Computed values

With PBEsol, we obtain for the Si supercell with 2 Pt and 2 H inserted (structure 507383) an energy from the start of -1.54 eV.
With PBEsol, we obtain for HfO2: the (−111) surface of monoclinic HfO2 with 3 F and 3 H added, structure e55a5e an energy from the start of -0.36 eV.